SCAN+rVV10 run on Sn2SeS3 (space group R-3m) finished: average volume per atom = 24.1 Å³ per atom